Computed values

(100)-oriented tetragonal Bi1 Ca2 Pd2 surface (P4/mbm), 3.9 Å film by PBEsol -> surface energy 0.91 J/m2